{"formula": "triclinic AsCl2Br", "sg": "P1", "case": "P = 4 GPa", "xc": "DFT (LDA)", "remark": "without LO-TO splitting", "highest zone-center phonon [cm-1]": 328}
{"formula": "triclinic Cu2InScSe3S", "sg": "P1", "case": "lattice fixed to that of Cu2InAlSe3S", "xc": "DFT-HSE06", "remark": "without LO-TO splitting", "highest zone-center phonon [cm-1]": 374}
{"formula": "Sn2Se3S", "sg": "Fmm2", "xc": "DFT-PBEsol", "remark": "without LO-TO splitting", "highest zone-center phonon [cm-1]": 338}
{"formula": "HfNb3P4", "sg": "Pm-3m", "xc": "PET-OMAD-S (machine-learned potential)", "remark": "without LO-TO splitting", "highest zone-center phonon [cm-1]": 376}
{"formula": "tetragonal ordered Sc0.2Al0.8N", "sg": "I-4m2", "xc": "PET-MAD-S 1.6+D3(BJ) (machine-learned potential)", "remark": "without LO-TO splitting", "highest zone-center phonon [cm-1]": 838}
{"formula": "cubic Sr3NF3", "sg": "Pm-3m", "xc": "DFT-r2SCAN", "remark": "without LO-TO splitting", "highest zone-center phonon [cm-1]": 297}
{"formula": "hexagonal LaSbAs", "sg": "P-6m2", "xc": "SevenNet-l3i5 (machine-learned potential)", "remark": "without LO-TO splitting", "highest zone-center phonon [cm-1]": 109}
{"formula": "tetragonal CuNb2Sb3", "sg": "P-4m2", "xc": "PET-MAD-S 1.6 (machine-learned potential)", "remark": "without LO-TO splitting", "highest zone-center phonon [cm-1]": 212}
{"formula": "rhombohedral CaMnSi2O6", "sg": "R-3", "case": "uniaxially strained by -1% along [11-20]", "xc": "DFT-r2SCAN", "remark": "without LO-TO splitting", "highest zone-center phonon [cm-1]": 1086}
{"formula": "monoclinic Ta3Nb3As3Sb2P", "sg": "C2", "xc": "PET-MAD-S 1.6 (machine-learned potential)", "remark": "without LO-TO splitting", "highest zone-center phonon [cm-1]": 345}
{"formula": "tetragonal CaAgZnSi2", "sg": "I-4m2", "xc": "DFT (LDA)", "remark": "without LO-TO splitting", "highest zone-center phonon [cm-1]": 470}
{"formula": "SnGe5S2Te4", "sg": "Cm", "case": "-2% uniaxial strain along [100]", "xc": "DFT-r2SCAN", "remark": "doubtful: the cells may differ in a second way, such as a distortion that only some of them made, so their differences needn't come from the stated change; without LO-TO splitting", "highest zone-center phonon [cm-1]": 269}